Calculated properties

## tetragonal Sr₃Ca₂Bi₂O₂ (space group #115)
hybrid DFT (HSE06) results
remark: doubtful: the cell and its end members may not have kept one structure
Sr₅Bi₂O₂–Ca₅Bi₂O₂ mixing energy (P4/mmm endmembers as reference): 31.57 meV per atom